First-principles data

Compound; System; Theory; Remark; Valence band maximum relative to the vacuum above [eV]; Conduction band minimum relative to the vacuum above [eV]
SnS-type SiGeSeTe monolayer with an upper Si–Te sublayer and a lower Ge–Se sublayer; structure relaxed starting from a polar configuration; DFT (LDA); "not checked against measurements; another form is lower than the polar one"; -3.982; -3.779